Calculated properties

Within GGA-PBEsol, delafossite AgInO2 (+1% uniaxial strain along [11-20]) is found to have an energy relative to the unstrained cell of 0.480 meV/atom and a uniaxial stress, positive in tension of 1.276 GPa. sphalerite-type CdSe (-3% biaxial strain in the (110) plane) was studied in GGA-PBEsol, where its energy relative to the unstrained cell equals 11.90 meV/atom and its mean in-plane stress, positive in tension equals -2.227 GPa.